Simulation summary

At the r2SCAN+rVV10 level, the (11-20) surface of trigonal GaAlN2 (P3m1, no. 156) (4.8 Å film) shows an ionization potential of 5.69 eV.
At the vdW-DF2 level, the (010) surface of monoclinic Al5GaSb6 (Cm, no. 8) (6.6 Å film) shows an ionization potential of 4.84 eV.